transition-state theory on optB88-vdW//r²SCAN+rVV10 (no better than guessing on published processes) run on wurtzite CoO(0001) with 5.7 bridging OH per nm² (a model of cobalt's native oxide) versus amorphous SiO2 with 4.1 OH per nm², initial uptake of MoOF4 with no inhibitor, under 10 Pa of precursor (remark: r2SCAN+rVV10 missed its lab check on sticking probabilities; first steps on ideal surfaces, not a film's selectivity; one patch of a glass that a learned potential made; the limits are for a further step that takes 1 s or no time; the slab has a lower form; this approach missed its lab check on selectivity; this method nearly closes the oxide's gap; uptake on oxidised Co may be too high) finished: lower limit of log10 of the uptake rate on oxidised Co over that on SiO2 (550 °C) = -0.3, upper limit of log10 of the uptake rate on oxidised Co over that on SiO2 (550 °C) = 1.5